{"formula": "Si: silicon with 1 Al and 1 F added, in charge state +1, structure 8573f7", "xc": "PBEsol", "E − E_initial [eV]": 0.17}